Computed values

| compound | space group | case | functional | first-shell K bond distance (max.) [Å] | lattice strain perpendicular to the (001) planes [%] |
|---|---|---|---|---|---|
| KTlAl$_2$F$_8$ | Cmmm, orthorhombic | +2% equibiaxial strain in (001) | GGA-PBEsol | 2.910 | -0.851 |